First-principles data

At the HSE06 on r²SCAN geometries level, a Ga atom (neighbours O at 1.81, 1.85, 1.88 and 1.89 Å; nearest metal Ga at 3.00 Å; 2.45 Å from the defect) at an O vacancy (charge +2; the missing O was bonded to 2 Ga; nearest metals Ga at 2.4 Å, Ga at 2.7 Å, Ga at 3.0 Å, Ga at 3.3 Å and Ga at 3.5 Å) in amorphous form of Ga2O3 (remark: such values missed their lab check; a learned potential made the glass) shows a ⁷¹Ga quadrupolar coupling constant C_Q of -21.6 MHz and a η (EFG) of 0.45. According to r²SCAN, a Ga atom (bonded to 4 O; 3.91 Å from the defect) at interstitial H (charge +1; as a hydroxyl; nearest metals In at 2.6 Å, Zn at 2.7 Å, Zn at 2.7 Å, Zn at 2.7 Å and Ga at 3.3 Å) in amorphous InGaZnO4 of low density (5.24 g/cm³) (remark: such values missed their lab check; a learned potential made the glass) has a ⁷¹Ga quadrupolar coupling constant C_Q of 13.7 MHz and a η (EFG) of 0.79.